Computed values

Calculations on the reaction F* + H* → HF(g) (recombinative desorption) at the two atoms of one dimer (Si-F and Si-H) on (001)-oriented Si with an otherwise Cl-saturated 2×1 surface reconstruction (2.36 nm² surface cell) with HSE06-D3(BJ)//r2SCAN+rVV10 with a CCSD(T) cluster correction (remark: not checked against measurements) yield a ΔE_rxn (to separated products) of 3.12 eV, a reaction energy with the products still adsorbed of 2.75 eV and a desorption energy E_des of the gaseous product of 0.37 eV. With rev-vdW-DF2//r2SCAN+rVV10, we obtain for the ligand transfer F* + CF3COOH → CF3COO* + HF, which hands CF3COO to a top Zn atom (originally bonded to 4 F and 1 O) on fluorinated (10-10) facet of wurtzite-phase ZnO carrying 11.9 F per square nanometre (surface unit cell of 1.34 nm²) (remark: not checked against measurements; the product has a lower form; the surface is metastable, as it has a lower form) an energy of the separated products relative to the separated reactants of -0.03 eV and a desorption energy (E_des) of the gas-phase product of 0.47 eV.